DFT results

formula; space group; functional; SOC-induced valence-band spin splitting [meV]; α (VB spin splitting) [eV Å]; conduction-band spin splitting Δ_c [meV]; spin-splitting strength α in the conduction band [eV Å]
AuO4Se; P-1, #2; r²SCAN with spin–orbit coupling; 0.00; 0.00; 0.00; 0.00